Computed values

With r2SCAN+D4, we obtain for H2SeO3 [P-1] a volume of 11.2 Å³/atom.